Simulation summary

r²SCAN predicts that SrCaH4 (space group Pnma) (remark: the crystal is unstable) has a reaction energy for H2 evolution of 1.92 eV per molecule.
r²SCAN predicts that cubic Ca2OsH6 (space group Fm-3m) has a reaction energy for H2 evolution of 2.12 eV per molecule and a mass of H2 liberated in step 1 per unit mass of starting material of 2.19 %.